At the ωB97M-V/SMD//B3LYP-D4 level, the aqueous cleavage of the Si-Si bond of SiH3-SiH3 (a cluster model of silicon) by F⁻ (3 further explicit waters, etchant at 1 mol/L, associative path) (remark: this method missed its lab check; no saddle was found, so a constrained structure stands in for it) shows an electronic energy of the second transition state relative to the separated reactants (Si-Si breaks) of 30.8 kJ/mol and an electronic energy of the third transition state relative to the separated reactants (Si-O forms) of 35.0 kJ/mol.
According to r2SCAN+rVV10, the etch step *WCl + *Cl → WCl2(g) (the W is an adatom, and takes Cl from the terrace) on W(110) with 0.9×10¹⁴ Cl/cm² on its terrace (1.13 nm² surface cell) (remark: the open-shell product is less sure) has a zero-point correction to the reaction energy (to the separated products) of -0.04 eV.
According to a mean-field microkinetic model on r2SCAN+rVV10//rev-vdW-DF2 (worse than guessing on published processes), an AB-type thermal ALD process for Rh on Rh(211) (A = Rh(cod)Cp, B = H2) (doses: 10 Pa for 2 s then 100 Pa for 10 s, with 5 s purges, cod: 1,5-cyclooctadiene) (remark: this model missed its lab check; every site acts as a step edge in the model; the precursor already loosens a ligand as it lands; the model has no sink for the precursor's carbon, so any that stays limits growth; no sign that the precursor is stable; the slab's lower magnetic state isn't used) has a highest temperature of the ALD window (scanned from 50 to 400 °C) of 400 °C.
According to a mean-field microkinetic model on optB88-vdW//rev-vdW-DF2 (worse than guessing on published processes), thermal ALD growth of Al3Sc on aluminum/scandium-terminated Al3Sc(111) by successive exposures to Sc(N,N'-dimethylacetamidinate)3, Al(CH3)3 and then H2 (doses: 10 Pa for 2 s then 100 Pa for 10 s then 100 Pa for 10 s, with 5 s purges, Me-amd: N,N'-dimethylacetamidinate) (remark: this model missed its lab check; the precursor already loosens a ligand as it lands; the model has no sink for the precursor's carbon, so any that stays limits growth; saturation is unsure, as dense layers rebuild the surface; no growth of Al3Sc, with solid AlN favoured; that may be false, as this functional puts deposition too far uphill) has a net Al growth per cycle (300 °C) of 0.00 atoms/nm² and a net Sc growth per cycle (300 °C) of 0.00 atoms/nm².
At the hybrid DFT (HSE06) level, Sc on Ga's site in ZnInGaO4 (R3m) shows a distance from the Sc atom to its nearest neighbour, O (charge 0) of 1.99 Å and a displacement of the Sc atom from the lattice site (charge 0) of 0.02 Å.
At the r2SCAN-D4/SMD//B3LYP-D4 with no outer waters level, the ligand exchange reaction [Ni(H2O)6]²⁺ + NH3 → [Ni(NH3)(H2O)5]²⁺ + H2O in water (remark: the same calculation in ωB97M-V/SMD missed its lab check; the method's mean absolute error on like measurements is 8.8 log units) shows a log10 of the binding constant at 25 °C of 7.0.
According to DFT (r2SCAN), a S atom occupying an O lattice site (SO) in monoclinic zirconium oxide (P21/c) (O site in a shell of 3 Zr, mean radius 2.09 Å, charge states +3 and +2 with net moments of 1 μB and 0 μB respectively, the +2 state being metastable) (remark: it has rearranged away from the named sites; one charge is never the lowest (negative U); the host also self-traps holes; such energies were too low in their lab check) has a vertical photoionization energy (hole release from charge +3) of 1.45 eV.
According to CCSD(T)//ωB97X-D3(BJ), the gas-phase ion-pair formation e⁻ + Ir(OMe) → Ir⁻ + OCH3⁺ (rearranged) + e⁻ (remark: not checked against measurements) has a thermochemical threshold energy at 0 K of 8.39 eV.
At the r2SCAN+rVV10//rev-vdW-DF2 level, CH3NH2 adsorbed on Mo/Si-terminated tetragonal MoSi2(110) (remark: the same calculation in rev-vdW-DF2 missed its lab check on binding energies) shows a harmonic free energy of adsorption at 10 Pa (200 °C) of -0.17 eV, a harmonic free energy of adsorption at 10 Pa (300 °C) of 0.08 eV and a harmonic free energy of adsorption at 10 Pa (400 °C) of 0.32 eV.
At the hybrid DFT (HSE06) level, missing O atom with S added, near the boundary of amorphous HfO2 on amorphous InGa3Zn2O8 (depth in a-InGa3Zn2O8 = 0.7 Å, relative to interface 1) (remark: one site in one model; a metastable level; the glass itself may hold the carrier; includes a wider rearrangement of the stack; its depth differs with its charge; this method missed its lab check) shows a transition level above valence band of amorphous InGa3Zn2O8 (+4/+3) of 2.65 eV and a transition level above valence band of amorphous InGa3Zn2O8 (+3/+2) of 2.19 eV.
At the transition-state theory with Eckart tunneling on CCSD(T)//ωB97X-D3(BJ) level, the gas-phase abstraction SiHCl3 + H → SiCl3 + H2 (remark: this method's rates of abstraction were about tenfold off measurements) shows a log10 of the rate constant in cm³ molecule⁻¹ s⁻¹ (100 °C, high-pressure limit) of -12.9, a log10 of the rate constant in cm³ molecule⁻¹ s⁻¹ (200 °C, high-pressure limit) of -12.4, a log10 of the rate constant in cm³ molecule⁻¹ s⁻¹ (300 °C, high-pressure limit) of -12.0 and a log10 of the rate constant in cm³ molecule⁻¹ s⁻¹ (400 °C, high-pressure limit) of -11.7.
At the HSE06 ΔSCF on r2SCAN+rVV10 geometries level, an N atom (in CHNO; bonded to H and C, and to Si of the surface) of reacted HNCO (turned into CH2NO2 (with OH from the slab, on Si)) on hydroxylated α-cristobalite SiO2(101) (single silanols, 4.9 OH/nm²) (0.61 nm⁻² coverage) (remark: its lab check passed, but had no case like this; other products may be lower) shows a core-level N 1s binding energy (from the vacuum level of the adsorbate-free surface, calibrated to one measured line) of 405.37 eV.